* Ti2SiGe3 [Pm]: DFT-LDA (remark: doubtful: it includes the strain energy of another functional's geometry) ΔH_mix relative to TiSi2 (Cmcm) and TiGe2 (Cmcm) 6.217 meV atom⁻¹